Task: estimate the GGA-PBEsol result for tetragonal WGeSi (#129).
Answer: net magnetic moment μ 0.00 μB per atom

Task: estimate the r2SCAN+rVV10 result for Na2MgSiS4 (Pc).
Answer: net magnetic moment μ 0.00 μB per atom

Task: estimate the r²SCAN result for diaspore (AlO(OH)).
Answer: net magnetic moment μ 0.00 μB per atom

Task: estimate the r²SCAN result for tetragonal SrCaCo2N2 (#123).
Answer: net magnetic moment μ 0.00 μB per atom

Task: estimate the r2SCAN+rVV10 result for orthorhombic Ca2CdSb2 (#36).
Answer: net magnetic moment μ 0.00 μB per atom

Q: What does HSE give for monoclinic Mg2Nb2O7 (#12)?
A: The net magnetic moment μ is 0.00 μB per atom.

Q: What does r²SCAN give for tetragonal BeSi3As2 (#119)?
A: The net magnetic moment μ is 0.00 μB per atom.

Q: What does HSE give for rhombohedral Al4C3 (R-3m)?
A: The net magnetic moment μ is 0.00 μB per atom.

Q: What does r2SCAN+U+rVV10 give for delafossite CuGaO2 (#166)?
A: The net magnetic moment μ is 0.00 μB per atom.

Task: estimate the r2SCAN+rVV10 result for tetragonal Hf4NbTe2 (#139).
Answer: net magnetic moment μ 0.00 μB per atom

Task: estimate the r²SCAN result for hexagonal TiC (#194).
Answer: net magnetic moment μ 0.00 μB per atom

Q: What does HSE give for zinc blende BP?
A: The net magnetic moment μ is 0.00 μB per atom.

Task: estimate the r²SCAN result for tetragonal Sc15Ru20In4Ga (#87) (remark: the magnetic order is undecided).
Answer: net magnetic moment μ 0.08 μB per atom

Q: What does r2SCAN+rVV10 give for monoclinic Na3TaO4 (#15)?
A: The net magnetic moment μ is 0.00 μB per atom.

Task: estimate the r²SCAN result for AlRhO3 (R3m).
Answer: net magnetic moment μ 0.00 μB per atom

Q: What does r²SCAN give for tetragonal Be4Si3P2Se3 (#115)?
A: The net magnetic moment μ is 0.00 μB per atom.

Task: estimate the r²SCAN result for tetragonal TiV4MoSi2 (#115) (remark: the magnetic order is undecided).
Answer: net magnetic moment μ 0.18 μB per atom

Task: estimate the r2SCAN+rVV10 result for tetragonal GaAl2As3 (#119).
Answer: net magnetic moment μ 0.00 μB per atom

Q: What does r2SCAN+U+rVV10 give for orthorhombic TmCuO3 (#62) (remark: 4f moments left out)?
A: The net magnetic moment μ is 0.00 μB per atom.

Q: What does r²SCAN give for hexagonal V12Al3C8 (#193)?
A: The net magnetic moment μ is 0.00 μB per atom.

Q: What does r2SCANh give for tetragonal ZnWNF5 (#75)?
A: The net magnetic moment μ is 0.00 μB per atom.

Q: What does r²SCAN give for cubic LiScRhH6 (#216)?
A: The net magnetic moment μ is 0.00 μB per atom.

Task: estimate the r²SCAN result for hexagonal TiSb (#194).
Answer: net magnetic moment μ 0.00 μB per atom

Task: estimate the r²SCAN result for orthorhombic Ba2Pt2Au (#64).
Answer: net magnetic moment μ 0.00 μB per atom